First-principles data

At the DFT (r2SCAN) level, AlRuO₄ (aluminum ruthenium oxide) in #14 (600 K) shows a grain-interior phonon thermal conductivity parallel to a at 100 nm grain size of 7.4 W/mK, a lattice thermal conductivity along the b axis within a single 100 nm grain of 7.4 W/mK and a lattice thermal conductivity κ_L of an individual 100 nm crystallite along the c axis of 9.0 W/mK.
At the r²SCAN+U level, LiFeSe₄O₁₀ in #30 (300 K) shows a grain-interior phonon thermal conductivity parallel to a at 100 nm grain size of 1.3 W/mK, a lattice thermal conductivity along the b axis within a single 100 nm grain of 1.9 W/mK and a lattice thermal conductivity κ_L of an individual 100 nm crystallite along the c axis of 1.2 W/mK.
At the DFT (r2SCAN) level, K₂HfF₆ (potassium hafnium fluoride) in #15 (300 K) shows a grain-interior phonon thermal conductivity parallel to a at 100 nm grain size of 1.2 W/mK, a lattice thermal conductivity along the b axis within a single 100 nm grain of 0.76 W/mK and a lattice thermal conductivity κ_L of an individual 100 nm crystallite along the c axis of 1.3 W/mK.
According to DFT (r2SCAN), MgAlB₁₄ (magnesium aluminum boride) in #74 (300 K) (remark: metallic, and in good metals electrons carry most of the heat; the lattice part leaves out scattering by electrons, so may be too high) has a grain-interior phonon thermal conductivity parallel to a at 100 nm grain size of 10 W/mK, a lattice thermal conductivity along the b axis within a single 100 nm grain of 5.8 W/mK and a lattice thermal conductivity κ_L of an individual 100 nm crystallite along the c axis of 7.4 W/mK.
According to DFT (r2SCAN), CaGaO(BO3) in Ccc2 (at 300 K) has a grain-interior phonon thermal conductivity parallel to a at 100 nm grain size of 2.3 W/mK, a lattice thermal conductivity along the b axis within a single 100 nm grain of 2.1 W/mK and a lattice thermal conductivity κ_L of an individual 100 nm crystallite along the c axis of 3.2 W/mK.
At the r²SCAN+rVV10 level, CaAgSb (calcium silver antimonide) in #186 (300 K) shows a grain-interior phonon thermal conductivity parallel to a at 100 nm grain size of 0.92 W/mK, a lattice thermal conductivity along the b axis within a single 100 nm grain of 0.92 W/mK and a lattice thermal conductivity κ_L of an individual 100 nm crystallite along the c axis of 1.3 W/mK.
According to r²SCAN+rVV10, AlSe (aluminum selenide) in #12 (300 K) has a grain-interior phonon thermal conductivity parallel to a at 100 nm grain size of 1.2 W/mK, a lattice thermal conductivity along the b axis within a single 100 nm grain of 9.9 W/mK and a lattice thermal conductivity κ_L of an individual 100 nm crystallite along the c axis of 1.7 W/mK.
At the DFT (r2SCAN) level, MnIn₄SnS₈ (manganese indium tin sulfide) in #160 (300 K) (remark: metallic, and in good metals electrons carry most of the heat; the lattice part leaves out scattering by electrons, so may be too high) shows a grain-interior phonon thermal conductivity parallel to a at 100 nm grain size of 1.5 W/mK, a lattice thermal conductivity along the b axis within a single 100 nm grain of 1.5 W/mK and a lattice thermal conductivity κ_L of an individual 100 nm crystallite along the c axis of 1.1 W/mK.
At the r²SCAN+rVV10 level, SbPoCl in #186 (300 K) shows a grain-interior phonon thermal conductivity parallel to a at 100 nm grain size of 1.6 W/mK, a lattice thermal conductivity along the b axis within a single 100 nm grain of 1.6 W/mK and a lattice thermal conductivity κ_L of an individual 100 nm crystallite along the c axis of 0.52 W/mK.
At the r²SCAN+U level, Mg₂MnTaO₆ (magnesium manganese tantalum oxide) in #1 (300 K) shows a grain-interior phonon thermal conductivity parallel to a at 100 nm grain size of 4.7 W/mK, a lattice thermal conductivity along the b axis within a single 100 nm grain of 4.5 W/mK and a lattice thermal conductivity κ_L of an individual 100 nm crystallite along the c axis of 4.8 W/mK.
At the DFT (r2SCAN) level, Mg6Sn2Si in Immm (at 300 K) shows a grain-interior phonon thermal conductivity parallel to a at 100 nm grain size of 3.4 W/mK, a lattice thermal conductivity along the b axis within a single 100 nm grain of 3.0 W/mK and a lattice thermal conductivity κ_L of an individual 100 nm crystallite along the c axis of 2.6 W/mK.
According to DFT (r2SCAN), NaCuO (sodium copper oxide) in #139 (300 K) has a grain-interior phonon thermal conductivity parallel to a at 100 nm grain size of 3.8 W/mK, a lattice thermal conductivity along the b axis within a single 100 nm grain of 3.8 W/mK and a lattice thermal conductivity κ_L of an individual 100 nm crystallite along the c axis of 3.6 W/mK.